Simulation summary

Task: estimate the r2SCAN+rVV10 result for the etch step (*O)2SiF(OH) + HF(g) + H2O(g) → (*O)2SiF2 + H2O(g) + H2O(g) (HF replacing OH, with H2O as the proton's relay) on OH-terminated α-quartz SiO2(0001) (geminal silanols, 9.7 OH/nm²) (1.44 nm² supercell).
Answer: outward surface dipole change per cell from before to after the step, with any gas-phase product removed 0.00 e Å

Q: What does r2SCAN+rVV10 give for the reaction Si2Cl6(g) → Si2Cl5* + Cl* (dissociative adsorption) at the two atoms of one dimer (bare Si and bare Si) on otherwise chlorine-terminated Si(001)-2×1 surface (2.36 nm² surface cell)?
A: The Δμz per cell at the TS relative to the surface before reaction (z along the outward normal) is 0.15 e Å, the net Hirshfeld charge on the reacting Cl centre at the saddle point is 0.04 e and the Δμz (outward), adsorbed-product state minus pre-step surface is 0.00 e Å.